Q: What does HSE06 give for an isolated sheet of H2FeO2 (+0.5% biaxial strain in its plane)?
A: The net moment is 0.8 μB/atom.

Q: What does PBE give for monoclinic Sn6Cu5Pt (#12)?
A: The density of states within about 0.4 eV of the Fermi level is 0.331 states/eV per atom.

Q: What does PET-OMat-S (machine-learned potential) give for hexagonal Sn4Rh6YLa (#191)?
A: The lowest optical phonon at the zone centre (negative if imaginary) is -66.94 cm⁻¹.

Q: What does PBE give for 1T-PdTe2 (at 6 GPa)?
A: The change in volume is -8.123 %.

Task: estimate the PBEsol+D3(BJ) result for cubic Al2CdTe4 (#227).
Answer: calculated smallest direct gap 0.689 eV

Q: What does PBEsol give for monoclinic Zn2CdO3 (#8) (-1% uniaxial strain along [010])?
A: The energy relative to the unstrained cell is 0.458 meV/atom and the uniaxial stress, positive in tension is -0.807 GPa.

Q: What does LDA give for MoIrSi (F-43m) (remark: without LO-TO splitting)?
A: The top optical phonon is 298 cm-1.

Task: estimate the GLLB-SC result for alpha-NaS (+1% biaxial strain in the (0001) plane).
Answer: hole mass (harmonic mean over directions) 1.237 m_e

Task: estimate the PET-OMat-S (machine-learned potential) result for monoclinic V3HfC4 (#12).
Answer: lowest optical phonon at the zone centre (negative if imaginary) 133.2 cm⁻¹

Q: What does rVV10 give for an isolated sheet of AsSb3Se3Te3 (remark: doubtful)?
A: The electron affinity is 4.8 eV.

Task: estimate the MACE-MPA-0+D3(BJ) (machine-learned potential) result for tetragonal Ruddlesden-Popper Sr3Hf2O7 (I4/mmm) (-0.8% biaxial strain in the (001) plane).
Answer: energy relative to the unstrained cell 1.879 meV/atom and mean in-plane stress, positive in tension -2.610 GPa

Q: What does PBE give for cubic SiSn (#225)?
A: The density of states within about 0.2 eV of the Fermi level is 0.546 states/eV per atom and the mean Fermi velocity is 12.74 10⁵ m/s.